First-principles data

GGA-PBE predicts that the (11-20) surface plane of rhombohedral YKS2 (R-3m) (t_film = 6.1 Å) has an electron affinity of 2.46 eV.